Q: What does rMS-RPBEl give for a neutral As vacancy in CaLaPd2As2 (P-3m1) (24-atom cell, from the pure elements) (remark: doubtful: it includes the strain energy of another functional's geometry)?
A: The formation enthalpy is 3.36 eV.

Q: What does PBEsol give for a neutral cadmium-on-tin antisite (CdSn) in Cd2SnSiO6 (R3, No. 146) (relative to the pure elements, supercell of 40 atoms)?
A: The formation enthalpy is 4.70 eV.